Calculated properties

a-Al₂O₃-coated a-InGaZn₄O₇, Mg on Zn's site with added H (charge +1; 2.2 Å into the amorphous InGaZn4O7 from the interface; nearest its centre are O at 1.7 Å, Zn at 2.2 Å and Mg at 2.2 Å) in a stack by PBEsol on HSE06 geometries (remark: atoms' shifts narrowly missed their lab check; one small model of the interface) => initial-state Zn 2p binding energy shift due to the defect, for a single atom 4.2 Å from the defect centre 0.25 eV, initial-state In 3d binding energy shift due to the defect, for a single atom 4.7 Å from the defect centre 0.33 eV, initial-state Al 2p binding energy shift due to the defect, for a single atom 4.8 Å from the defect centre 0.19 eV, initial-state O 1s binding energy shift due to the defect, for a single atom 4.9 Å from the defect centre 0.23 eV